Calculated properties

Formula & Symmetry & Theory & Remark & Maximum local moment m_max [Bohr magnetons] & Magnetic polarization J [T] \\
\hline
CuGe7V16O48 & P-1 & r²SCAN+U & the magnetic order is undecided & 0.81 & 0.20 \\